DFT results

crystal  symmetry  theory  result
Pb3EuI8  No. 166  r2SCAN+rVV10  electron density-of-states effective mass 0.49 m0; CB effective density of states at 300 K 8.6e+18 per cm³; gap to the next-higher conduction band in the same spin channel 0.05 eV; spin splitting between the conduction band edges 0.00 eV; hole mass 17 m0; mh* (DOS) 6.4 m0
Li2ZnSe2  No. 156  r2SCAN+rVV10  electron density-of-states effective mass 0.17 m0; CB effective density of states at 300 K 1.8e+18 per cm³; energy separation to the next conduction band 2.88 eV; hole mass 0.73 m0; mh* (DOS) 1.0 m0; valence band effective density of states Nv at 300 K 2.6e+19 per cm³
KAg2F4  No. 15  r2SCAN meta-GGA  electron density-of-states effective mass 9.5 m0; CB effective density of states at 300 K 7.3e+20 per cm³; gap to the next-higher conduction band in the same spin channel 0.01 eV; hole mass 28 m0; mh* (DOS) 20 m0; valence band effective density of states Nv at 300 K 2.2e+21 per cm³
CsNpSiS4  No. 2  r2SCAN+rVV10  electron density-of-states effective mass 22 m0; CB effective density of states at 300 K 2.6e+21 per cm³; gap to the next-higher conduction band in the same spin channel 0.04 eV; mh* (DOS) 24 m0; valence band effective density of states Nv at 300 K 2.9e+21 per cm³; spacing between the uppermost valence band and the next one of like spin 0.00 eV
BiNbO4  C2/c  r2SCAN meta-GGA  electron density-of-states effective mass 3.1 m0; CB effective density of states at 300 K 1.4e+20 per cm³; energy separation to the next conduction band 0.39 eV; hole mass 0.89 m0; mh* (DOS) 2.0 m0; valence band effective density of states Nv at 300 K 7.2e+19 per cm³
InVSe3  No. 11  r2SCAN meta-GGA  electron density-of-states effective mass 0.88 m0; CB effective density of states at 300 K 2.1e+19 per cm³; gap to the next-higher conduction band in the same spin channel 0.37 eV; hole mass 4.2 m0; mh* (DOS) 3.7 m0; valence band effective density of states Nv at 300 K 1.8e+20 per cm³
C8H24F6N7NiP  No. 2  r2SCAN+rVV10  electron density-of-states effective mass 11 m0; CB effective density of states at 300 K 9.2e+20 per cm³; gap to the next-higher conduction band in the same spin channel 0.53 eV; mh* (DOS) 19 m0; valence band effective density of states Nv at 300 K 2e+21 per cm³; spacing between the uppermost valence band and the next one of like spin 0.22 eV
CsMnS2  No. 15  r2SCAN+rVV10  electron density-of-states effective mass 1.3 m0; CB effective density of states at 300 K 3.7e+19 per cm³; gap to the next-higher conduction band in the same spin channel 0.10 eV; hole mass 3.3 m0; mh* (DOS) 6.5 m0; valence band effective density of states Nv at 300 K 4.2e+20 per cm³
NaVF3  No. 62  r2SCAN+U  electron density-of-states effective mass 0.56 m0; CB effective density of states at 300 K 1.1e+19 per cm³; gap to the next-higher conduction band in the same spin channel 1.15 eV; spacing between the uppermost valence band and the next one of like spin 0.00 eV
RbNpO4  No. 14  r2SCAN meta-GGA  electron density-of-states effective mass 30 m0; CB effective density of states at 300 K 4.1e+21 per cm³; energy separation to the next conduction band 0.00 eV; hole mass 2.4 m0; mh* (DOS) 2.9 m0; valence band effective density of states Nv at 300 K 1.2e+20 per cm³
Mg2TiGeN4  No. 31  r2SCAN meta-GGA  electron density-of-states effective mass 1.6 m0; CB effective density of states at 300 K 5.3e+19 per cm³; energy separation to the next conduction band 0.39 eV; hole mass 1.7 m0; mh* (DOS) 2.8 m0; valence band effective density of states Nv at 300 K 1.1e+20 per cm³
AgVBr4  No. 15  r2SCAN+U+rVV10  electron density-of-states effective mass 2.9 m0; CB effective density of states at 300 K 1.2e+20 per cm³; gap to the next-higher conduction band in the same spin channel 0.00 eV; spin splitting between the conduction band edges 1.29 eV; hole mass 2.2 m0; mh* (DOS) 2.2 m0
Cs4RbH5  R-3m  r2SCAN+rVV10  electron density-of-states effective mass 1.1 m0; CB effective density of states at 300 K 3e+19 per cm³; energy separation to the next conduction band 0.30 eV; hole mass 0.87 m0; mh* (DOS) 1.5 m0; valence band effective density of states Nv at 300 K 4.6e+19 per cm³
ScSnNbO6  No. 102  r2SCAN meta-GGA  electron density-of-states effective mass 1.3 m0; CB effective density of states at 300 K 3.8e+19 per cm³; energy separation to the next conduction band 0.80 eV; hole mass 1.9 m0; mh* (DOS) 1.9 m0; valence band effective density of states Nv at 300 K 6.4e+19 per cm³
RbK2PuO5  No. 71  r2SCAN meta-GGA  electron density-of-states effective mass 17 m0; CB effective density of states at 300 K 1.8e+21 per cm³; gap to the next-higher conduction band in the same spin channel 0.00 eV; hole mass 7.1 m0; mh* (DOS) 9.0 m0; valence band effective density of states Nv at 300 K 6.8e+20 per cm³
Cs2HgO2  I4/mmm  r2SCAN+rVV10  electron density-of-states effective mass 2.6 m0; CB effective density of states at 300 K 1.1e+20 per cm³; energy separation to the next conduction band 1.45 eV; hole mass 1.9 m0; mh* (DOS) 4.4 m0; valence band effective density of states Nv at 300 K 2.3e+20 per cm³